Computed values

According to PBEsol+DMFT, tetragonal CrPd2V5 (P-4m2) has a largest lasting moment of a d shell in the paramagnet of 0.998 μB, a largest instantaneous moment of a d shell of 2.301 μB and a mass enhancement of the quasiparticles of 1.523. According to PBEsol+DMFT, orthorhombic AsCCr3 (Cmcm) (remark: not the ground state) has a largest lasting moment of a d shell in the paramagnet of 1.346 μB, a largest instantaneous moment of a d shell of 2.284 μB and a mass enhancement of the quasiparticles of 2.518. At the PBEsol+DMFT level, a vanadium substitutional on molybdenum in tetragonal Al4CuMo (P4/mmm) (substitution level 1/4) shows a largest lasting moment of a d shell in the paramagnet of 1.530 μB and a largest instantaneous moment of a d shell of 2.429 μB. At the PBEsol+DMFT level, NiAs-type palladium monotelluride shows a largest lasting moment of a d shell in the paramagnet of 0.025 μB, a largest instantaneous moment of a d shell of 0.747 μB and a mass enhancement of the quasiparticles of 1.032. At the PBEsol+DMFT level, cubic CoGeMn2 (F-43m) shows a largest lasting moment of a d shell in the paramagnet of 3.326 μB and a largest instantaneous moment of a d shell of 3.528 μB. At the PBEsol+DMFT level, N_{O} (site 1 of 2) in rhombohedral CaNi4O8 (R-3m) (substitution level 1/16) shows a largest lasting moment of a d shell in the paramagnet of 1.762 μB and a largest instantaneous moment of a d shell of 1.833 μB. According to PBEsol+DMFT, the (110) surface of MnRhNiAl (F-43m) (6.2 Å film) has a largest lasting moment of a d shell in the paramagnet of 3.924 μB and a largest instantaneous moment of a d shell of 4.020 μB. According to PBEsol+DMFT, the (10-10) surface of TiCrAs (P-62m) (11.4 Å film) has a largest lasting moment of a d shell in the paramagnet of 2.923 μB and a largest instantaneous moment of a d shell of 3.343 μB. At the PBEsol+DMFT level, tetragonal Ni2Sb2Y (P4/nmm) shows a largest lasting moment of a d shell in the paramagnet of 0.053 μB, a largest instantaneous moment of a d shell of 0.942 μB and a mass enhancement of the quasiparticles of 1.175. At the PBEsol+DMFT level, Si_{Al} (next to 11 Al and 1 Ni) in tetragonal Al8Ni (I4/mmm) (substitution level 1/24) shows a largest lasting moment of a d shell in the paramagnet of 0.031 μB and a largest instantaneous moment of a d shell of 0.987 μB. At the PBEsol+DMFT level, neutral Vac_{Hf} (site 1 of 3) in trigonal As2C2Hf3V (P3m1) (32-atom simulation cell) shows a largest lasting moment of a d shell in the paramagnet of 0.423 μB and a largest instantaneous moment of a d shell of 1.833 μB. At the PBEsol+DMFT level, a neutral Cl interstitial in Li2AgMnCl6 (P1) (30-atom cell) shows a largest lasting moment of a d shell in the paramagnet of 4.132 μB and a largest instantaneous moment of a d shell of 4.219 μB. At the PBEsol+DMFT level, a neutral Ta vacancy (next to 12 Fe and 4 Ta) in MgTa3Fe8 (P3m1) (36-atom cell) shows a largest lasting moment of a d shell in the paramagnet of 1.041 μB and a largest instantaneous moment of a d shell of 2.043 μB. At the PBEsol+DMFT level, rhombohedral FeLa2LiO6 (R-3) (remark: not the ground state) shows a largest lasting moment of a d shell in the paramagnet of 2.829 μB and a largest instantaneous moment of a d shell of 3.097 μB. According to PBEsol+DMFT, Co substituting for Fe (site 4 of 4) in Fe4PtPd2Ni3 (P4mm) (25% Co) has a largest lasting moment of a d shell in the paramagnet of 2.572 μB and a largest instantaneous moment of a d shell of 2.796 μB. At the PBEsol+DMFT level, La2MnNiO6 (P21/c) shows a largest lasting moment of a d shell in the paramagnet of 2.946 μB and a largest instantaneous moment of a d shell of 3.141 μB. At the PBEsol+DMFT level, O_{N} in tetragonal CCaNNi (P4/nmm) (substitution level 1/8) shows a largest lasting moment of a d shell in the paramagnet of 0.038 μB and a largest instantaneous moment of a d shell of 0.865 μB. At the PBEsol+DMFT level, TlCr3Se5 (P-1) shows a largest lasting moment of a d shell in the paramagnet of 3.160 μB and a largest instantaneous moment of a d shell of 3.390 μB. According to PBEsol+DMFT, a (10-11) film of IrRh2In4 (about 8 Å thick (on the ordered crystal's own axes)) has a largest lasting moment of a d shell in the paramagnet of 0.084 μB, a largest instantaneous moment of a d shell of 1.134 μB and a mass enhancement of the quasiparticles of 1.078. At the PBEsol+DMFT level, a (0001) slab of In3Ti4 (thickness ≈ 12 Å, indexed as {0001} in the underlying hexagonal cell) shows a largest lasting moment of a d shell in the paramagnet of 0.624 μB, a largest instantaneous moment of a d shell of 1.792 μB and a mass enhancement of the quasiparticles of 1.404. According to PBEsol+DMFT, rhombohedral Al7Nb2Ta4 (R3m) has a largest lasting moment of a d shell in the paramagnet of 0.169 μB, a largest instantaneous moment of a d shell of 1.745 μB and a mass enhancement of the quasiparticles of 1.038. At the PBEsol+DMFT level, the (110) surface of MnCu2Al Heusler alloy (Fm-3m) (8.3 Å film) shows a largest lasting moment of a d shell in the paramagnet of 3.714 μB and a largest instantaneous moment of a d shell of 3.813 μB. According to PBEsol+DMFT, Ni substituting for Mg in wolframite-type MgWO4 (P2/c) (1 in 8) has a largest lasting moment of a d shell in the paramagnet of 1.856 μB and a largest instantaneous moment of a d shell of 1.899 μB. At the PBEsol+DMFT level, the (100) face of orthorhombic CaFeO3 (calcium ferrate(IV)) (Pnma) (10.5 Å thick layer) shows a largest lasting moment of a d shell in the paramagnet of 3.766 μB and a largest instantaneous moment of a d shell of 3.920 μB.